As29Ge38Se33 glass by r2SCAN+rVV10 (remark: a learned potential made the glass; this method failed its lab check; its conductivities tend to be low) -> κ_AF(300 K) 0.198 W/(m K), thermal diffusivity α at 300 K 0.133 mm²/s